Simulation summary

gaseous Si(nPr)(OMe)3⁺ (doublet, cation of: trimethoxy(propyl)silane) was studied in ωB97X-D3(BJ), where its Hirshfeld charge q(Si) equals 0.63 e, its Hirshfeld charge on the propyl ligand equals 0.39 e, its Hirshfeld q(OMe) per ligand equals -0.01 e, its unpaired spin population on silicon from Hirshfeld analysis equals 0.14, its Hirshfeld spin population on the propyl ligand equals 0.67 and its Hirshfeld spin population on each methoxy ligand equals 0.05.